When a polycrystal of Cu + 0.155% In with 80 nm grains separated by Σ5(310) boundaries is calculated with PBE segregation energy in McLean's isotherm, the solute left in the grains is 0.012 at%.
When Cu–0.09% Ta with a grain size of 40 nm and Σ5(100) twist grain boundaries is calculated with PBE segregation energy in McLean's isotherm, the solute left in the grains is 0.002 at%.